Simulation summary

At the r2SCAN + a Boltzmann size-effect model level, Lu2Ni2In [Cmmm] ((010) top surface, current along [001], single crystal with fully diffuse surfaces, with the a axis shorter than b) (remark: not checked against measurements; its bulk resistivity comes from a calculation that missed its lab check) shows a square-wire resistivity at 295 K and 5 nm linewidth of 22.0 μΩ·cm, a square-wire resistivity at 295 K and 10 nm linewidth of 17.4 μΩ·cm and a square-wire resistivity at 295 K and 20 nm linewidth of 14.8 μΩ·cm.
According to PBEsol + a Boltzmann size-effect model, hexagonal Laves phase Os$_2$Y (J ∥ [0001] on (11$\bar{2}$0), single crystal, Fuchs-Sondheimer-type diffuse surfaces with p = 0) (remark: not checked against measurements; its bulk resistivity comes from a calculation that missed its lab check; the phonons aren't converged; the lattice has imaginary phonons at 295 K in one or more functionals; the mean free path is too short for Boltzmann transport to be reliable) has a square-wire resistivity at 295 K and 5 nm linewidth of 55.6 μΩ·cm, a square-wire resistivity at 295 K and 10 nm linewidth of 51.6 μΩ·cm and a square-wire resistivity at 295 K and 20 nm linewidth of 49.7 μΩ·cm.